Crystal, Space group, Case, Method, Remark, Result
(110) Ba₈Ca surface, I4/mmm, 9.0-Å-thick slab, HISS, -, density of states N(E) averaged over approximately E_F ± 0.2 eV 1.101 states/eV per atom
(101̄0) LaNiAl₄Ge₂ surface, R3̄m, 3.6-Å-thick slab, PBEsol, -, density of states N(E) averaged over approximately E_F ± 0.2 eV 0.700 states/eV per atom
Cu₂HgGeS₂Te₂, Fmm2, -, PBEsol, -, density of states N(E) averaged over approximately E_F ± 0.2 eV 0.117 states/eV per atom; isotropic shear modulus μ (Hill approximation) 21.79 GPa; polycrystalline Young's modulus (Hill) 58.57 GPa; Poisson's ratio (Voigt–Reuss–Hill average) 0.344; longitudinal sound velocity v_l (polycrystalline) 3.799 km s⁻¹; aggregate shear-wave velocity V_S 1.853 km s⁻¹
(100) CaNiPN surface, P4/nmm, 7.2-Å-thick slab, LDA, -, density of states N(E) averaged over approximately E_F ± 0.2 eV 0.432 states/eV per atom
Ni₅Ge, C2/m, -, HISS, -, density of states N(E) averaged over approximately E_F ± 0.2 eV 0.280 states/eV per atom; spin polarisation in the vicinity of the Fermi level -20.30 %; maximum local spin moment 0.917 μB
(101̄0) ScPt₃Al₂ surface, P6₃/mmc, 7.4-Å-thick slab, r2SCAN, -, density of states N(E) averaged over approximately E_F ± 0.2 eV 0.650 states/eV per atom
YbRu₂Si₂, -, "slab cut parallel to the (100) plane, ~8 Å thick", HSE06, -, density of states N(E) averaged over approximately E_F ± 0.2 eV 0.338 states/eV per atom
Ba3Zn4Ge2, C2/m, "(010) surface, 6.6 Å film", r2SCAN+SOC, -, density of states N(E) averaged over approximately E_F ± 0.2 eV 0.578 states/eV per atom
ZrCoC, P-62m, -, PBEsol, -, density of states N(E) averaged over approximately E_F ± 0.2 eV 0.617 states/eV per atom; spin polarisation in the vicinity of the Fermi level 19.63 %; isotropic shear modulus μ (Hill approximation) 98.58 GPa; polycrystalline Young's modulus (Hill) 261.6 GPa; elastic modulus C11 327.8 GPa; elastic modulus C12 192.3 GPa
(110) RhZnSn surface, F4̄3m, 6.4-Å-thick slab, r2SCAN, doubtful, density of states N(E) averaged over approximately E_F ± 0.2 eV 0.692 states/eV per atom
(112̄0) VMo₂CrN₄ surface, P6̄m2, 4.1-Å-thick slab, LDA, doubtful, density of states N(E) averaged over approximately E_F ± 0.2 eV 0.629 states/eV per atom
InGaAs2, R-3m, "(11-20) surface, 9.6 Å film", SG4, -, density of states N(E) averaged over approximately E_F ± 0.2 eV 0.222 states/eV per atom